Simulation summary

With DFT-PBE, we obtain for GaAl2P3 [C2221] (remark: doubtful: it includes the strain energy of another functional's geometry) an energy relative to the C222 order of 0.164 meV/atom.

Calculations on Cd2SeTe [C2] with DFT-r2SCAN yield an energy relative to the C222 order of 2.801 meV/atom.

With MACE-MPA-0 (machine-learned potential), we obtain for Ge3O8Zr [P2/c, no. 13] (P2/c order with 25% unlike pairs) an energy relative to the C222 order of -20.49 meV/atom.

Calculations on the gallium aluminum phosphide Ga2AlP3 [I-4m2, no. 119] with optB88-vdW (remark: doubtful: it includes the strain energy of another functional's geometry) yield an energy relative to the C222 order of -0.391 meV/atom.